First-principles data

The Cd impurity on the (100) surface of Ni (space group #225) (Cd incorporated in the step-edge row by replacing one Ni, Cd–Cd spacing 7.3 Å along the step, steps running along [011] between 11.0 Å terraces on non-reconstructed vicinal (9 1̄ 1)) was studied in DFT-PBEsol, where its local magnetic moment on Cd equals 0.0 μ_B.